First-principles data

TaAg6Al2 (I4/mmm), (001) surface by PET-MAD, on structures that it relaxed and DFT didn't (remark: on the second side of (001), next to Ag) => E_a(H2O(g) dissociative adsorption, MLIP//MLIP) 1.06 eV, activation energy for H2O* dissociation (ML potential energies and geometries) 1.34 eV, MLIP transition-state energy for H2O dissociation on MLIP-relaxed structures 1.06 eV, dissociative adsorption energy of H2O with fragments on neighboring sites, relaxed and evaluated with a machine-learned potential 0.32 eV
Au17InAl18S36 (Amm2) by B3LYP => computed band gap in the presence of spin-orbit coupling 1.51 eV, ρ_calc 5.73 g cm⁻³, formation energy ΔE_cp relative to the most competing phases 74 meV/atom
Hf3ZrN4 (P63/mmc) by r2SCAN => ρ_calc 12.08 g cm⁻³, formation energy ΔE_cp relative to the most competing phases 30 meV/atom, cohesive energy (E_coh) 7.41 eV per atom, Fermi-level density of states 0.21 per eV per atom
Be4PaN4 (P4/nbm) by r2SCAN (remark: the magnetic order is undecided) => maximum on-site magnetic moment 0.82 Bohr magnetons, net magnetization 0.14 T, energy gain of the FM state over the most stable alternative spin configuration 1 meV per magnetic atom
BaLaMgAsO6 (P42/mmc) by r2SCAN => net magnetic moment μ 0.00 μB per atom
LaLuB2O6 (P21/c) by r2SCAN => E_form -3.29 eV per atom
Li4ScCr3Si4O16 (P2) by r²SCAN+U => E_form -2.83 eV per atom
AcAl4 (Imma) by r2SCAN => rms Fermi velocity 6.76 10⁵ m/s, unscreened plasma frequency along a 5.39 eV, ħω_p,b 3.59 eV, plasma frequency ω_p along c 4.01 eV
NbOsAs (F-43m) by r2SCAN => shear elastic modulus 78 GPa, elastic modulus (E) 208 GPa
Y2AlThN4H (I4/mcm) by r2SCAN => shear elastic modulus 106 GPa, elastic modulus (E) 264 GPa
Cu3AsO4 (Cm), nonmagnetic calculation by HSE06+D3 => computed bandgap energy 0.97 eV
Li2VB4 (R-3m) by r2SCAN => ρ_calc 2.53 g cm⁻³, formation energy ΔE_cp relative to the most competing phases -16 meV/atom, cohesive energy (E_coh) 5.15 eV per atom, Fermi-level density of states 0.19 per eV per atom